Calculated properties

tetragonal Mg₄Pt₃Zn in P4/mmm by vdW-DF-cx => density of states within about 0.2 eV of the Fermi level 0.281 states/eV per atom
orthorhombic CaIrMg₂ in Cmcm, -1% isotropic strain within the (001) plane by r2SCAN meta-GGA => density of states within about 0.2 eV of the Fermi level 0.385 states/eV per atom, energy relative to the unstrained cell 1.380 meV/atom, mean in-plane stress, positive in tension -0.981 GPa
orthorhombic In₅N₂Sb₃ in Imm2, using the In₅N₂As₃ cell parameters by vdW-DF-cx => density of states within about 0.2 eV of the Fermi level 0.110 states/eV per atom
Hf6PtAl2 in P-62m by LDA+SOC => density of states within about 0.2 eV of the Fermi level 0.948 states/eV per atom
cubic palladium monotelluride in F4̄3m by DFT (PBEsol) => density of states within about 0.2 eV of the Fermi level 0.793 states/eV per atom, mean Fermi velocity 7.512 10⁵ m/s, shear modulus (Hill average) 1.63 GPa, Young's modulus (Hill average) 4.87 GPa, energy relative to the P63/mmc structure 271.3 meV/atom, Poisson's ratio (Hill average) 0.490
tetragonal Bi₂MgSn in P4/mmm, using the CdSnBi₂ cell parameters by MN15-L (remark: doubtful) => density of states within about 0.2 eV of the Fermi level 0.540 states/eV per atom, mean Fermi velocity 7.423 10⁵ m/s
hexagonal Al₂IrMg₄Pt in P6̄m2, -2% isotropic strain within the (0001) plane by DFT (PBEsol) (remark: doubtful) => density of states within about 0.2 eV of the Fermi level 0.366 states/eV per atom
hexagonal AgBiC₂Zr₄ in P6̄m2 by HSE06 hybrid DFT => density of states within about 0.2 eV of the Fermi level 0.408 states/eV per atom